Simulation summary

Task: estimate the r2SCAN+rVV10 with HSE06 band edges result for tetragonal Cu₂WS₄(001) covered by orthorhombic SrRuO₃(010) (remark: this method failed a lab check: a barrier's change between two metals on one substrate).
Answer: ΦBn 1.11 eV and ΦBp 1.19 eV